Computed values

Q: What does mBEEF give for ScHfIrCu (space group F-43m)?
A: The energy of formation is -0.68 eV/atom.

Task: estimate the hybrid DFT (HSE06) result for Ag10InSn (space group C2/m).
Answer: energy of formation -0.03 eV/atom

Q: What does DFT (PBEsol) give for Mg6AgGa (space group I4/mmm)?
A: The energy of formation is -0.08 eV/atom.

Task: estimate the DFT (LDA) result for Cd2Zn4TeSSe4 (space group P1) (remark: doubtful: it includes the strain energy of another functional's geometry).
Answer: energy of formation -0.60 eV/atom

Task: estimate the r²SCAN+rVV10+SOC result for Pt3Se4TeS (space group Cm).
Answer: energy of formation -0.42 eV/atom

Q: What does SevenNet-0 (machine-learned potential) give for ScV2Al4 (space group I4/mmm)?
A: The energy of formation is -0.34 eV/atom.

Task: estimate the DFT (LDA) result for Ni3ZnSi2 (space group P6/mmm).
Answer: energy of formation -0.44 eV/atom

Task: estimate the MS0 result for In2IClBr4 (space group P1) (remark: doubtful: it includes the strain energy of another functional's geometry).
Answer: energy of formation -0.94 eV/atom